Simulation summary

At the HISS level, CsRbMn2Br6 (space group P-6m2) (remark: not the ground state) shows a conduction-band effective mass of 1.11 m0.
At the rev-vdW-DF2 level, Sn2TeS6 (space group P-31m) shows a conduction-band effective mass of 0.59 m0.
According to mBJ, Sn2PbGe2STe4 (space group P1) has a conduction-band effective mass of 0.25 m0.
At the rVV10 level, a 2D slab of Sn2ZrF8 (space group C2/m) (number of layers: 2) (remark: doubtful) shows a conduction-band effective mass of 2.00 m0.
According to r²SCAN, YBi3O4Se2 (space group Amm2) (remark: doubtful) has a conduction-band effective mass of 0.36 m0.
At the PBEsol level, InGaS2 (space group C2/c) (remark: doubtful: the gap is so narrow that the bands may be inverted) shows a conduction-band effective mass of 0.31 m0.
According to WC, Cs4Au4I7Br5 (space group Cmm2) has a conduction-band effective mass of 0.11 m0.
At the r2SCAN+D3(BJ) level, MgAgCl3 (space group R-3) shows a conduction-band effective mass of 0.36 m0.
At the PBEsol level, ZnVO3 (space group Cmcm) shows a conduction-band effective mass of 1.49 m0.
At the mBJ level, TlBO3 (space group R-3c) shows a conduction-band effective mass of 0.41 m0.
At the r²SCAN level, YNiF5 (space group C2/c) (remark: not the ground state; doubtful) shows a conduction-band effective mass of 3.64 m0.
At the LDA level, Mg2CdZn2Te5 (space group I-4m2) shows a conduction-band effective mass of 0.10 m0.
At the r2SCAN+D3(BJ) level, HfSnPtS6 (space group Cm) shows a conduction-band effective mass of 1.11 m0.
At the r²SCAN level, Sr2SnS3 (space group C2/c) (remark: doubtful) shows a conduction-band effective mass of 0.28 m0.
According to LDA, W3Mo2S7Se3 (space group Cm) has a conduction-band effective mass of 0.60 m0.
At the PBEsol level, MgZn7SeTe7 (space group Pmm2) shows a conduction-band effective mass of 0.10 m0.
At the LDA level, KTiO6I (space group P312) shows a conduction-band effective mass of 0.75 m0.
According to r²SCAN, Cu2InAlTe4 (space group I-42m) (remark: doubtful) has a conduction-band effective mass of 0.10 m0.
According to PBEsol, Cs3Ag3AsP (space group R3m) (remark: doubtful) has a conduction-band effective mass of 0.43 m0.
At the PBEsol level, a 2D slab of bismuth tellurium chloride (space group P6_3mc) (number of layers: 2) shows a conduction-band effective mass of 0.17 m0.
According to r2SCAN+rVV10, PbSnSTe (space group Cm) has a conduction-band effective mass of 0.24 m0.
At the r²SCAN level, Zn3CdS4 (space group Pm) shows a conduction-band effective mass of 0.19 m0.
According to LAK, NbCoTe2 (space group P3m1) has a conduction-band effective mass of 0.87 m0.
According to r²SCAN, Ba4BiI5 (space group Immm) has a conduction-band effective mass of 0.45 m0.
At the PBEsol level, Cd2Si2As3P (space group C2) shows a conduction-band effective mass of 0.08 m0.
According to r²SCAN, Cs2BrClF12 (space group R-3) (remark: doubtful) has a conduction-band effective mass of 7.22 m0.
At the r²SCAN level, Sc2VAsO8 (space group I-4m2) shows a conduction-band effective mass of 1.84 m0.
According to r²SCAN, YScTa2Ir4P4 (space group Pm) has a conduction-band effective mass of 0.23 m0.
At the PBEsol level, In4Ga2SbP5 (space group C2) shows a conduction-band effective mass of 0.04 m0.
At the r²SCAN level, GeBi2S2Te2 (space group R3m) (remark: doubtful) shows a conduction-band effective mass of 0.22 m0.
At the r2SCAN+D3(BJ)-ATM+SOC level, NbS2F2 (space group P-1) shows a conduction-band effective mass of 2.26 m0.
At the HSE06 level, RbAgF2 (space group R-3m) shows a conduction-band effective mass of 0.97 m0.